Computed values

According to r2SCAN+rVV10, an individual tin atom on a bare (0001)-oriented alpha-Al2O3 substrate has a distance to the closest O atom at the energetically most favorable site of 2.16 Å, a vertical distance above the outermost atom of the clean surface, at the minimum-energy site of 1.83 Å, a Bader charge in the most favourable adsorption site of 0.21 e and an abs(μ_spin) on the adatom (Hirshfeld, lowest site) of 0.00 μ_B.
At the rev-vdW-DF2 level, N adlayer on the Rh(100) surface (supercell area of 1.16 nm²) shows an E_form per adsorbate (mean, 0.9 nm⁻², N2(g) reference) of -0.59 eV, an E_form per adsorbate (mean, 3.4 nm⁻², N2(g) reference) of -0.59 eV, an E_form per adsorbate (mean, 5.2 nm⁻², N2(g) reference) of -0.55 eV, an E_form per adsorbate (mean, 6.9 nm⁻², N2(g) reference) of -0.55 eV and an E_form per adsorbate (mean, 7.7 nm⁻², N2(g) reference) of -0.38 eV.
According to r2SCAN, an H atom (neighbours Ga at 1.67 Å (which has 4 O), In at 2.07 Å (5 O); nearest O at 2.36 and 2.39 Å) at an O vacancy holding one H (charge -1; as H on metal; the missing O was bonded to 3 In and 1 Ga; nearest metals In at 1.9 Å, Ga at 2.1 Å, In at 2.1 Å, In at 2.6 Å and In at 3.3 Å) in amorphous In-Ga-O with In:Ga = 2:1 (remark: such values missed their lab check, which had only other elements; a learned potential made the glass; the structure isn't a minimum in HSE06; it may ionize in a larger cell; metals trap two of the electrons, and in HSE06 such forms are almost never as stable as charge +1) has a NQCC C_Q for ²H of 0.051 MHz and an electric-field-gradient (EFG) asymmetry η of 0.54.
At the RPBE ΔSCF on r2SCAN+rVV10 geometries level, a Cl atom (in AlCl2; bonded to Al) of the adsorbed product of the step AlCl3 → AlCl2* + Cl* on uncovered (111) face of copper (areal coverage of 1.14 per square nanometer) (remark: not checked against measurements; the product may have lower forms) shows a BE(Cl 2p3/2) + Φ(adsorbate-free surface) − BE(Cl 2p3/2, Cl bonded to Al in AlCl3 gas) of -3.06 eV.
According to r2SCAN+rVV10, Pca21-phase HfO2 with strontium on 3.12% of its cation sites, 1.56% of its O sites vacant to compensate and a further 1.56% vacant without compensation (σ = 0, one Hf31SrO62 SQS supercell, coherent polarization reversal with polar/spacer layer exchange) (remark: this method missed its lab check; another path to the same state is lower; real films switch at far lower fields) has a forward intrinsic coercive field (maximum-slope estimate from the switching path) of 16.7 MV/cm and an intrinsic switching field from the maximum slope of the energy path, backward of 14.4 MV/cm.
At the PBEsol on r2SCAN geometries level, Ti migration by the vacancy mechanism in RuSi [Pm-3m] (on Ru's site, paired with a vacancy of Ru) (remark: the same calculation in r2SCAN missed its lab check; an upper bound; sensitive to the numerical settings) shows a diffusion activation energy at constant vacancy concentration of 3.51 eV.
According to RPBE//rev-vdW-DF2, the reaction Co(EtCp)* → Co(cyclo[C(CHCH3)CHCHCHCH])* + H* on Co/Si-terminated CoSi2(110) has an activation energy (E_a) relative to the adsorbed reactant state of 1.19 eV.
According to rev-vdW-DF2, the band of the antisymmetric C-H stretch of CH3 bonded to Si (6 modes per cell) at the reacting site after the step O-H* + SiMe3(NMe2) → O-SiMe3* + HNMe2 on hydroxylated bixbyite-type Y2O3(111) (3.1 bridging OH nm⁻²) (1.9 nm² surface cell) (remark: such values missed their lab check in r2SCAN+rVV10; the product may have lower forms) has a mean harmonic wavenumber weighted by IR intensity of 2985 cm^-1.
According to rev-vdW-DF2//r2SCAN+rVV10, the reaction 2 N (adatoms) → N2(g) (desorption of a group V dimer) at two adatoms in neighbouring hollows (bare N and bare N) on clean GaN(0001) with N adatoms, strained by −3.0% in its plane (not counting the cost of moving one adatom there from the 2×2 pattern, 0.99 nm² cell) (remark: not checked against measurements) has a reaction energy with products at infinite separation of 0.06 eV.
According to DD-r2SCAN, the O_{i}–Vac_{Ge} complex in diamond-cubic Ge (spin-polarized, total moment 0 μB at charge state 0 and 1 μB at charge state -1) (remark: such barriers missed their lab check, and real ones can be far lower) has a Marcus barrier for conduction-band electron capture by the 0 charge state of 0.39 eV and a hole capture barrier from Marcus theory (initial charge state -1) of 0.07 eV.
According to harmonic transition-state theory on r2SCAN+rVV10//rev-vdW-DF2, the splitting of surface-bound N2H4 into 2 surface-bound NH2 fragments on the (321) face of molybdenum already carrying 3.0 (CH3)3CN per square nanometer (supercell area of 1.67 nm²) (remark: the same calculation in rev-vdW-DF2 missed its lab check on clean surfaces' barriers; the layer has a lower arrangement that the search missed; the layer rearranges into a higher form than its reference, and a lower one may exist; the search may have missed a lower arrangement of the layer) has a log10 of the forward rate constant in s⁻¹ at 200 °C of 10.9, a log10 of the forward rate constant in s⁻¹ at 300 °C of 11.4, a log10 of the forward rate constant in s⁻¹ at 400 °C of 11.7 and a log10(k_rev/s⁻¹) at 300 °C, per site at unit coverages of -21.3.
According to LAK on r2SCAN geometries, an In atom (bonded to 5 O; 3.99 Å from the defect) at an O vacancy with one H 2.5 Å away (charge -1; as H on metal; the missing O was bonded to 3 In; the metals nearest to the vacant site are In at 1.7 Å, In at 2.0 Å, In at 2.5 Å, In at 3.3 Å and In at 4.0 Å) in a-In2O3 (remark: such values missed their lab check, which had only other elements; a learned potential made the glass; it may ionize in a larger cell; metals trap two of the electrons, and in HSE06 such forms are almost never as stable as charge +1) has a C_Q (e²qQ/h) of ¹¹⁵In of 116 MHz.
According to r2SCAN+rVV10, a loss peak (mostly the O-H stretch of weakly hydrogen-bonded OH bonded to Si; the higher in wavenumber of 2 such) in the infrared difference spectrum (after less before, reacting groups only, field normal to the surface, 20 cm-1 line width) of the step O-H* + HfCp(NMe2)3 → O-Hf(C5H5)(NMe2)2* + HNMe2 on OH-terminated α-cristobalite SiO2(101) with 4.9 single Si-OH groups per nm² (1.6 nm² surface cell) (remark: not checked against measurements; the product may have lower forms) has an IR intensity loss per cell (equivalent single line of the same peak height) of 7.8 km/mol.
At the r2SCAN with HSE06 band edges level, Ce_{Al} in ordered In0.25Al0.75P [P-43m] (ordered alloy) (remark: not checked against measurements) shows a most positive stable charge state of 1 e and a lowest value of q among the stable charge states of 0.00 e.
According to HSE06, Ni_{Ti} in rutile TiO2 [P4_2/mnm] (charge +2, spin 1, about Cs symmetry, nucleus: O with 1 Ni at 1.87 Å and 2 Ti at 1.93 to 2.10 Å, 2.6 Å from the atom with the most spin) (remark: a lower, rearranged state exists; the ground state is unsure) has a ¹⁷O A-tensor eigenvalue of smallest magnitude of -0.24 MHz, an intermediate-magnitude principal value of the ¹⁷O hyperfine tensor of -6.39 MHz, a largest-magnitude principal value of the ¹⁷O hyperfine tensor of -12.0 MHz and a core-polarization contribution to the ¹⁷O isotropic hyperfine coupling constant of 4.38 MHz.
At the r2SCAN+rVV10//rev-vdW-DF2 level, the reaction Hf(NH2)CpCl3* → HfCpCl3* + NH2* on Hf/N-terminated HfN(100) (remark: this method puts whole depositions too far uphill) shows a ΔE_rxn (species adsorbed separately) of 0.03 eV.
At the harmonic transition-state theory on r2SCAN+rVV10//rev-vdW-DF2 level, the reaction Mo(N(CH3)2)4* → Mo(N(CH3)2)3* + N(CH3)2* on Si-terminated tetragonal MoSi2(112) precovered with 4.8 I per nm² (supercell area of 1.65 nm²) (remark: the same calculation in rev-vdW-DF2 missed its lab check on clean surfaces' barriers; includes a transfer of charge that depends on the cell, and is probably overstated; the surface itself rearranges; the layer rearranges into a higher form than its reference, and a lower one may exist; only an estimate, as no saddle converged; may be too fast, as any rise to the separated fragments isn't counted) shows a log10 of the forward rate constant in s⁻¹ at 200 °C of -4.9, a log10 of the forward rate constant in s⁻¹ at 300 °C of -2.2 and a log10 of the forward rate constant in s⁻¹ at 400 °C of -0.4.
According to r2SCAN on r2SCAN+rVV10 geometries, a C atom (in C2H5S; bonded to 3 H and C) of reacted EtSH (split into C2H5S (on Ni) and H (on Ni)) on uncovered (111) face of nickel (areal coverage of 1.20 per square nanometer) (remark: other products may be lower) has an initial-state Bader charge of C (no core hole) of 0.01 e.
At the HSE06 level, C interstitial near the nitrided SiO2/4H-SiC interface on the polar faces (0.6 Å into the amorphous SiO2 from interface 2, the C face, (000-1), of 4H-SiC against nitrided SiO2, bonded to 1 C + 3 Si at charge +2, bonded to 1 C + 2 Si at charge -4, Fermi level at the VBM of 4H-SiC, against graphite) (remark: one site in one model; includes a wider rearrangement of the stack; its rebonding leaves an atom further out short of a bond; the defect moves or rebonds away from this site; not converged with the cell's size; not checked against measurements) shows a ΔE_f, charge state -3 of 12.55 eV and a ΔE_f, charge state -4 of 16.87 eV.
According to DD-r2SCAN, Sb_{Ga} in CuAu-I ordered In0.5Ga0.5As [P-4m2] (spin-polarized, total moment 0 μB at charge state +2 and 1 μB at charge state +1) has a mass-weighted atomic displacement between the relaxed +2 and +1 charge states of 2.58 amu^½ Å and a max. atomic displacement, +2/+1 of 0.13 Å.
According to r2SCAN on HSE06 geometries, the Sc_{Zr}–Al_{Zr} complex in monoclinic ZrO2 (spin-1/2 center with charge -1 and roughly C1 symmetry) (remark: this charge is never the stable one) has a total spin-up minus spin-down population of the Al atoms of -0.01 electrons, a total spin-up minus spin-down population of the O atoms of 1.03 electrons, a total spin-up minus spin-down population of the Sc atoms of -0.01 electrons and a total spin-up minus spin-down population of the Zr atoms of -0.02 electrons.
According to r2SCAN+rVV10, the reaction P(SiH3)3(g) + Cl* → P(SiH3)2* + SiH3Cl(g) (exchange with a surface group; the two bonds swap partners) at a surface Sn atom next to Ge on Cl-covered Ge(001)-2×1 (2.56 nm² cell) (remark: not checked against measurements) has an E_ads of the unreacted molecule (negative = bound) of -0.55 eV, a reaction energy from separated reactants to separated products of -0.44 eV, a product-complex energy relative to the separated reactants (products adsorbed, not yet desorbed) of -0.53 eV and a product desorption energy of 0.09 eV.
At the HISS level, an As dangling bond (backed by two Ga) with Se in place of the As near the interface of Al2O3 on As-terminated GaAs(001) (0.7 Å into the GaAs from its upper (001) interface with Al2O3, arsenic-terminated (interface 1)) (remark: one site in one model; not checked against measurements) shows a passivation reaction energy (negative if exothermic) exchanging atoms with trigonal Se and grey As (Fermi level at mid-gap of GaAs) of -1.14 eV.
According to BEEF-vdW on rescaled rev-vdW-DF2 geometries, Zn substituting for one Al atom at a depth of 2.9 Å in Al-terminated NiAl(100) (remark: the same calculation in rev-vdW-DF2 missed its lab check on pure metals) has a segregation energy relative to the equivalent site 5.7 Å below the surface (negative if this site is favored) of -0.10 eV.
According to B3LYP-D4/C-PCM with no outer waters, [Ba(C2HO4)(H2O)7]⁺(aq) (tricapped trigonal prismatic, singlet, ligand bound by 2 carboxyl O, protonated at carboxyl O; ligand, in any protonation state: oxalate) has a highest harmonic vibrational frequency of 3852 cm^-1.
At the LAK on r2SCAN geometries level, an In atom (with a share of the trapped electrons; neighbours O at 2.17, 2.18, 2.20 and 2.26 Å; H at 2.12 Å; nearest metal In at 2.69 Å; 1.79 Å from the defect) at an O vacancy holding one H (charge -1; as H on metal; the missing O was bonded to 4 In; nearest metals In at 1.8 Å, In at 2.1 Å, In at 2.5 Å, In at 2.5 Å and Ga at 3.4 Å) in a-In–Ga–Zn–O with cation ratio In:Ga:Zn = 4:1:1 (remark: such values missed their lab check, which had only other elements; a learned potential made the glass; it may ionize in a larger cell; metals trap two of the electrons, and in HSE06 such forms are almost never as stable as charge +1) shows a C_Q (e²qQ/h) of ¹¹⁵In of -200 MHz and an electric-field-gradient (EFG) asymmetry η of 0.15.
According to harmonic transition-state theory on RPBE//rev-vdW-DF2, the elementary step *Ti(CH3)Cl3 → *Ti(CH3)Cl2 + *Cl on Si-terminated C54-TiSi2(111) in the presence of 8.8 preadsorbed CH3 per nm² (supercell area of 1.36 nm²) (remark: the surface itself rearranges; an adsorbed state may be short-lived; it may split as it lands; the barrier may be too high, as the path starts above the reactants' lowest state; the layer rearranges into a higher form than its reference, and a lower one may exist; may include a further rebuilding of the surface; may be too fast, as any rise to the separated fragments isn't counted; the reactant is unbound in this method, so this means little) has a log10 of the forward rate constant in s⁻¹ at 200 °C of -25.5, a log10 of the forward rate constant in s⁻¹ at 300 °C of -19.2 and a log10 of the forward rate constant in s⁻¹ at 400 °C of -14.7.
At the r2SCAN level, an O atom (bonded to 2 In, 1 Ga and 1 Zn; 2.75 Å from the defect) at an O vacancy holding one H (charge -1; as H on metal; the missing O was bonded to 2 In, 1 Ga and 1 Zn; nearest metals Ga at 1.6 Å, In at 2.1 Å, In at 2.2 Å, Zn at 2.9 Å and Zn at 3.0 Å) in a-In–Ga–Zn–O with cation ratio In:Ga:Zn = 3:2:1 (remark: such values missed their lab check; a learned potential made the glass; it may ionize in a larger cell; metals trap two of the electrons, and in HSE06 such forms are almost never as stable as charge +1) shows a C_Q(¹⁷O) of -3.82 MHz and an electric-field-gradient (EFG) asymmetry η of 0.38.
According to PBEsol on r2SCAN geometries, one impact of a neutral 25 eV Xe atom on Br-passivated 2×1 Si(100) surface with each dimer atom capped by a single Br (normal incidence, aimed 0.1 Å from the highest Si atom, on a line passing 0.77 Å from an Br 2.1 Å above the top and 0.10 Å from an Si at the top, slab at 0 K, at the moment of greatest force on the projectile) (remark: not checked against measurements; one trajectory, not a mean) has a potential energy change ΔE_pot from the resting slab and far-off projectile of 9.04 eV.
According to HISS, vanadium (V, which isn't a vacancy) on Si's site in 3C-SiC [F-43m] (net spin 0 μB at charge +1 and 1 μB at charge 0) (remark: such values missed their lab check) has a vertical emission energy for recombination of a conduction band electron with the defect in charge state +1 of 1.23 eV, a vertical photoionization energy for electron emission from charge state 0 of 2.02 eV, a vertical emission energy for radiative hole capture at charge state 0 of 0.73 eV and a vertical hole photoionization energy of the defect in charge state +1 of 1.52 eV.
At the DD-PBE0 level, substitutional F on the O site in amorphous In-Ga-O (In:Ga = 3:1) (at an O position whose bonds measured 1.84 and 1.98 Å to Ga and 2.24 and 2.43 Å to In before the defect was created) (remark: a learned potential made the glass; not checked against measurements; one site in one model) shows a Fermi level, counted upwards from the conduction band minimum, at which the ion takes two electrons and parts into a neutral O vacancy and a distant ion (charge +1) of 0.65 eV.
At the RPBE-D3(0) on r2SCAN+rVV10 geometries level, one B atom on free-standing monolayer 1H-WS2 with two S vacancies, one in each face and as close as they can be (where it lands) shows a total spin magnetic moment of 1 μ_B.